Simulation summary

Crystal	Method	Minimum adsorbate–surface F–Pt distance [angstrom]
atomic F adsorbed on Pt(111)	rev-vdW-DF2	1.97